Simulation summary

Q: What does r2SCAN give for a Zn atom (with a share of the trapped electrons; neighbours O at 2.00, 2.02 and 2.05 Å; nearest metal Zn at 2.53 Å; 1.69 Å from the defect) at an O vacancy (charge 0; the missing O was bonded to 1 Ga and 3 Zn; nearest metals Zn at 1.7 Å, Zn at 1.7 Å, Zn at 1.9 Å, Ga at 2.1 Å and Ga at 3.3 Å) in amorphous In-Ga-Zn oxide (In:Ga:Zn = 1:3:6) (remark: such values missed their lab check; a learned potential made the glass)?
A: The ⁶⁷Zn NQCC (C_Q) is -12.9 MHz and the EFG tensor asymmetry is 0.66.

Task: estimate the r2SCAN result for a Zn atom (bonded to 4 O; to 5 O without the defect; 2.17 Å from the defect) at an O vacancy (charge 0; the missing O was bonded to 1 In and 3 Zn; nearest metals In at 2.1 Å, Zn at 2.2 Å, Zn at 2.5 Å, Zn at 2.7 Å and Zn at 3.1 Å) in amorphous In-Zn mixed oxide with a molar In-to-Zn ratio of 1:5 (remark: such values missed their lab check; a learned potential made the glass; it may ionize in a larger cell).
Answer: ⁶⁷Zn NQCC (C_Q) -17.6 MHz and EFG tensor asymmetry 0.60

Q: What does LAK on r²SCAN geometries give for a Zn atom (bonded to 6 O; 2.87 Å from the defect) at interstitial H (charge +1; as a hydroxyl; nearest metals Ga at 2.5 Å, In at 2.5 Å, Ga at 2.8 Å, Zn at 2.9 Å and In at 2.9 Å) in In-Ga-Zn oxide (amorphous, 2:1:3 metal atomic ratio) (remark: such values missed their lab check; a learned potential made the glass)?
A: The ⁶⁷Zn NQCC (C_Q) is -12.8 MHz.

Task: estimate the LAK on r²SCAN geometries result for a Zn atom (bonded to 4 O; 3.51 Å from the defect) at an O vacancy holding one H (charge -1; as H on metal; the missing O was bonded to 1 Ga and 3 Zn; nearest metals Ga at 1.7 Å, Zn at 1.8 Å, Zn at 2.3 Å, Zn at 2.6 Å and Zn at 3.1 Å) in amorphous Ga-Zn mixed oxide with a molar Ga-to-Zn ratio of 1:5 (remark: such values missed their lab check; a learned potential made the glass; it may ionize in a larger cell; metals trap two of the electrons, and in HSE06 such forms are almost never as stable as charge +1).
Answer: ⁶⁷Zn NQCC (C_Q) -24.0 MHz

Task: estimate the LAK on r²SCAN geometries result for a Zn atom (bonded to 5 O at 1.93 to 2.22 Å) in amorphous In-Zn mixed oxide with a molar In-to-Zn ratio of 1:3 (quenched, defect-free, sample ID 5) (remark: such values missed their lab check; a learned potential made the glass).
Answer: ⁶⁷Zn NQCC (C_Q) 16.2 MHz

Q: What does HSE06 on r²SCAN geometries give for a Zn atom (bonded to 4 O; 3.65 Å from the defect) at interstitial H (charge -1; as a hydroxyl; nearest metals Ga at 2.5 Å, Ga at 2.6 Å, Zn at 2.6 Å, Zn at 2.9 Å and Zn at 3.4 Å) in amorphous Ga-Zn mixed oxide with a molar Ga-to-Zn ratio of 1:1 (remark: such values missed their lab check; a learned potential made the glass; metals trap two of the electrons; includes a lasting rearrangement of the glass)?
A: The ⁶⁷Zn NQCC (C_Q) is -23.9 MHz.

Task: estimate the HSE06 on r²SCAN geometries result for a Zn atom (bonded to 4 O; 3.30 Å from the defect) at an O vacancy holding two H (charge +2; as one H on metal and a hydroxyl; the missing O was bonded to 1 In and 3 Zn; nearest metals Zn at 1.9 Å, Zn at 2.0 Å, In at 2.2 Å, Zn at 2.2 Å and Zn at 2.8 Å) in amorphous In-Zn mixed oxide with a molar In-to-Zn ratio of 1:2 (remark: such values missed their lab check; a learned potential made the glass).
Answer: ⁶⁷Zn NQCC (C_Q) 20.9 MHz

Task: estimate the HSE06 on r²SCAN geometries result for a Zn atom (bonded to 4 O; 3.63 Å from the defect) at an O vacancy holding two H (charge +2; as one H on metal and a hydroxyl; the missing O was bonded to 2 Ga and 1 Zn; nearest metals Ga at 1.9 Å, Ga at 1.9 Å, Ga at 2.9 Å, Zn at 3.0 Å and Zn at 3.3 Å) in amorphous Ga-Zn mixed oxide with a molar Ga-to-Zn ratio of 1:2 (remark: such values missed their lab check; a learned potential made the glass).
Answer: ⁶⁷Zn NQCC (C_Q) 32.0 MHz

Task: estimate the HSE06 on r²SCAN geometries result for a Zn atom (bonded to 4 O; 3.97 Å from the defect) at an O vacancy holding one H (charge +1; as H on metal; the missing O was bonded to 2 Ga and 1 Zn; nearest metals Zn at 1.6 Å, Ga at 1.7 Å, Ga at 3.1 Å, Ga at 3.1 Å and Ga at 3.3 Å) in In-Ga-Zn oxide (amorphous, 1:4:1 metal atomic ratio) (remark: such values missed their lab check; a learned potential made the glass).
Answer: ⁶⁷Zn NQCC (C_Q) 23.1 MHz

Task: estimate the HSE06 on r²SCAN geometries result for a Zn atom (bonded to 4 O; 3.88 Å from the defect) at an O vacancy with one H 2.5 Å away (charge -1; as H on metal; the missing O was bonded to 2 Ga and 2 Zn; the metals nearest to the vacant site are Zn at 1.6 Å, Ga at 2.1 Å, Ga at 2.2 Å, Zn at 2.4 Å and Ga at 3.6 Å) in amorphous Ga-Zn mixed oxide with a molar Ga-to-Zn ratio of 2:1 (remark: such values missed their lab check; a learned potential made the glass; metals trap two of the electrons).
Answer: ⁶⁷Zn NQCC (C_Q) -21.9 MHz